DFT results

Task: estimate the PBEsol result for a (110) slab of Ti₃Co₂Al intermetallic (P4/mmm) (t_film = 4.0 Å).
Answer: density of states within about 0.2 eV of the Fermi level 1.101 states/eV per atom and largest spin moment on one atom 0.000 μB

Task: estimate the PBEsol result for a (112̄0) slab of Nb₃VN₄ (niobium vanadium nitride) (P3m1) (t_film = 7.8 Å).
Answer: density of states within about 0.2 eV of the Fermi level 0.501 states/eV per atom